the reaction Co(CO)3(NO)* → Co(CO)2(NO)* + CO* on Al/Co-terminated CoAl(110) precovered with 4.4 CO per nm², 0.91 nm² cell by harmonic transition-state theory on RPBE//rev-vdW-DF2 (remark: no saddle was found on the path; may be too fast, as any rise to the separated fragments isn't counted) => log10 of the reactive sticking probability at 300 °C, assuming no blocking by the layer -2.3